According to HLE17, Cs2CdZnF6 [Fm-3m] has a computed band gap of 5.48 eV. According to vdW-DF2, monoclinic Li₂InAlSe₂S₂ [C2] has a computed band gap of 2.00 eV. At the PBEsol+DMFT level, orthorhombic Sc₃NiCu₂ [Cmmm] shows a computed band gap of 0.00 eV. At the DFT (LDA) level, monoclinic HfSn₃O₈ [C2/m] shows a computed band gap of 2.13 eV. According to r²SCAN+SOC, trigonal SrBi₂O₆ [P3̄1m] has a computed band gap of 1.81 eV. In the lab, it shows an optical gap of 2.0 eV (diffuse reflectance). According to r²SCAN+rVV10, tetragonal V₂NiSi₂ [P4/mbm] (keeping the Ti₂NiSi₂ lattice) has a computed band gap of 0.00 eV. At the HISS level, tetragonal Ir₃Ru [P4/mmm] shows a computed band gap of 0.00 eV. According to HSE06+D3(BJ), ZrTi2SnS8 [P2/m] has a computed band gap of 0.73 eV.